Cd$_4$SeTe$_3$ (P3m1, #156), biaxial ε$_∥$ = +2%, (0001) plane by r2SCAN => out-of-plane strain ε$_⊥$ for the (0001) orientation -1.567 %
Hf8C5 (R-3m), -1% biaxial strain in the (0001) plane by r2SCAN => out-of-plane strain ε$_⊥$ for the (0001) orientation 0.543 %
GeSi3O8 (P3), +1.2% biaxial strain in the (0001) plane by PBEsol => out-of-plane strain ε$_⊥$ for the (0001) orientation -0.284 %
hexagonal lanthanum oxide (P-3m1, #164), biaxial ε$_∥$ = -1.5%, (0001) plane by PBEsol => out-of-plane strain ε$_⊥$ for the (0001) orientation 1.930 %
SnGe$_9$Si$_2$ (P3m1, #156), biaxial ε$_∥$ = -1.2%, (0001) plane by PBEsol => out-of-plane strain ε$_⊥$ for the (0001) orientation 0.565 %
In$_3$GaO$_6$ (R3, #146), biaxial ε$_∥$ = -1.2%, (0001) plane by PBE => out-of-plane strain ε$_⊥$ for the (0001) orientation 1.122 %
In$_4$TeSe$_2$S (R3m, #160), biaxial ε$_∥$ = -1.5%, (0001) plane by PBE+D3(BJ) => out-of-plane strain ε$_⊥$ for the (0001) orientation 1.145 %
InAlO3 (R3), +0.75% biaxial strain in the (0001) plane by PBEsol => out-of-plane strain ε$_⊥$ for the (0001) orientation -0.437 %